Simulation summary

1. tetragonal Cd$_2$Zn$_3$S$_4$Se [I-4m2], using the Mg$_2$Zn$_3$S$_4$Se cell parameters: r²SCAN calculated lowest direct bandgap 1.925 eV
2. tetragonal SrMgO$_2$ [P4/nmm]: HSE06 (remark: doubtful: two programs disagree under PBEsol) c-axis lattice parameter 7.514 angstrom